* ordered ZnTe₀.₂₅Se₀.₅S₀.₂₅ in I4̄2m, No. 121: r²SCAN+rVV10 total magnetic moment per atom 0.0 μB per atom
* Fe5Al6 in Immm: r2SCAN total magnetic moment per atom 0.0 μB per atom
* AgZn₅ in P6̄2m, No. 189: PBEsol total magnetic moment per atom 0.0 μB per atom
* ScAlSi in P6̄2m, No. 189: r2SCAN total magnetic moment per atom 0.0 μB per atom
* 2H-barium cobaltate: r2SCAN (remark: the magnetic order is undecided) total magnetic moment per atom 0.2 μB per atom
* La3Te2S in P-3m1: PBEsol total magnetic moment per atom 0.0 μB per atom
* Bi₂Mo₂O₉ in Pbcn, No. 60: r²SCANh total magnetic moment per atom 0.0 μB per atom
* RaCaMgAs₂ in Cmc2₁, No. 36: r²SCAN+rVV10 total magnetic moment per atom 0.0 μB per atom